Simulation summary

We ran r²SCAN on CaInPt₂Si (space group P4/nmm) and found that its N(EF) is 0.50 per eV per atom.
When C13H15N5O2S (space group P-1) is calculated with r²SCAN+rVV10, the ΔE_hull is 183 meV atom⁻¹, the E_coh per atom is 4.84 eV atom⁻¹ and the crystallographic density Dx is 1.49 g/cm³.